Simulation summary

## Ba₃SiS₃O₂ (space group Cmm2, #35)
r2SCAN results
remark: doubtful: the cell and its end members may not have kept one structure
mixing enthalpy with respect to P4̄3m Ba₃SiO₅ and P4̄3m Ba₃SiS₅: -23.04 meV per atom